Calculated properties

the gas-phase reaction InMe2(NHMe) → InMe2 + NHMe by r2SCAN-D4//PBE0-D3(BJ) (remark: not checked against measurements) => reaction enthalpy for bond cleavage at 298 K 262.8 kJ/mol
gas-phase reaction InF3(PH3) → InF3 + PH3 by PBE0-D3(BJ) (remark: this method missed its lab check) => reaction enthalpy for bond cleavage at 298 K 85.3 kJ/mol, reaction entropy change at 298 K, 1 bar 126 J/(mol K)
gas-phase reaction CuMe → Cu + Me by ωB97M(2)//PBE0-D3(BJ) => reaction enthalpy for bond cleavage at 298 K 248.8 kJ/mol
gas-phase reaction GaMe3(OH2) → GaMe3 + H2O by ωB97M-V//PBE0-D3(BJ) (remark: this method missed its lab check) => reaction enthalpy for bond cleavage at 298 K 38.1 kJ/mol, Gibbs energy change on reaction at 298 K and 1 bar 1 kJ/mol, Gibbs energy change on reaction at 500 K and 1 bar -24 kJ/mol, Gibbs energy change on reaction at 700 K and 1 bar -47 kJ/mol
gas-phase reaction ZrCl3(SMe) → ZrCl3 + SMe by ωB97M(2)//PBE0-D3(BJ) (remark: not checked against measurements) => reaction enthalpy for bond cleavage at 298 K 346.4 kJ/mol
the gas-phase reaction AlCl3(SMe2) → AlCl3 + Me2S by PBE0-D3(BJ) (remark: this method missed its lab check) => reaction enthalpy for bond cleavage at 298 K 129.6 kJ/mol, reaction entropy change at 298 K, 1 bar 155 J/(mol K)
gas-phase reaction InCp → In + Cp by CCSD(T)//PBE0-D3(BJ) (remark: not checked against measurements; spin-orbit coupling is treated only roughly) => reaction enthalpy for bond cleavage at 298 K 314.3 kJ/mol
gas-phase reaction Zr(MeCp)(OEt)3 → Zr(MeCp)(OEt)2 + OEt by PBE0-D3(BJ) (remark: not checked against measurements) => reaction enthalpy for bond cleavage at 298 K 424.2 kJ/mol, reaction entropy change at 298 K, 1 bar 200 J/(mol K)